DFT results

formula & space group & system & method & remark & result \\
\hline
In3Te2 & R-3m, #166 & - & derived from the Boltzmann equation for a metal (on r2SCAN's electron-phonon coupling, with PBEsol's spin-orbit correction) & - & product of density and phonon-limited resistivity at 300 K 221.3 μΩ cm g/cm³ \\
ordered In1.5Al0.5O3 & R-3, #148 & - & PBEsol, with HSE06's band energies & - & acoustic phonons' share of the holes' resistance, to the nearest 5% 5 %; momentum relaxation time of holes 6 fs; hole mobility along c, where the crystal is tetragonal, trigonal or hexagonal 3 cm²/(V s); hole mobility from full matrix elements, along the best axis 3 cm²/(V s); size of the Seebeck coefficient with 10¹⁸ holes per cm³, by that model 730 μV/K; holes' density-of-states mass on HSE06's bands 11.70 mₑ \\
BiInSe3 & R3m & - & HSE06 with spin-orbit coupling where it matters, averaged at 300 K, over all directions & - & mean hole mass in HSE06 0.38 mₑ \\
BaNd2O4 & Pnma & - & r2SCAN & - & formation energy -3.41 eV/atom \\
Na2Mg2O3 & P21/c & - & r2SCAN & - & bulk modulus 79 GPa \\
Bi24Nb2O41 & P222, #16 & - & r2SCAN & - & electronic permittivity 5.56; lowest optical vibration at Γ 22 cm⁻¹; highest vibration at Γ, with the longitudinal shift 805 cm⁻¹; mean frequency of the polar vibrations 43 cm⁻¹ \\
LiZn2GaS4 & I-42m, #121 & - & r2SCAN & - & volume 19.6 Å³/atom \\
Li2Ni3F8 & C2/m, #12 & - & r2SCAN+U & the magnetic order is undecided & largest atomic moment 1.75 μB; magnetisation 0.48 T; lead of parallel spins over the best other order 0.0 meV per magnetic atom \\
BaHoAgSe3 & Cmcm, #63 & temperature: 300, carriers: holes, doping: 19 & phonons at Γ and the response to a field (r2SCAN+rVV10) & - & static permittivity, as AMSET was given it 15.5; polar phonon's effective energy 21 meV \\
Sr3AsP & Pnma & - & r2SCAN & - & formation energy -1.32 eV/atom \\
Th2In & I4/mcm, #140 & (101) slab & r2SCAN & - & surface energy 1.16 J/m2 \\
Sr2Bi3Nb3O14 & P-1, #2 & - & r2SCAN & - & magnetic moment 0.00 μB/atom \\
Gd2GaSbO7 & Imma & compare: mixture & RPBE & - & volume in RPBE 13.03 Å³ per atom; formation energy in RPBE -2.310 eV per atom; largest moment on an atom in RPBE 6.80 μB \\
HfTiSb & Pnma, #62 & - & r2SCAN & - & magnetic moment 0.00 μB/atom \\
TlSbO3 & R-3, #148 & temperature: 300, carriers: holes, doping: 19 & AMSET in r2SCAN with spin-orbit coupling & - & mobility of holes at 300 K by AMSET 8 cm²/(V s); Seebeck coefficient with 10¹⁹ holes per cm³ at 300 K by AMSET 285 μV/K; peak power factor with holes at 300 K by AMSET 4.6 μW/(cm K²) \\
Ag2GeTe2Se & Cmc21, #36 & (201) slab & r2SCAN+rVV10 & perhaps lowered by a distortion & surface energy 0.35 J/m2 \\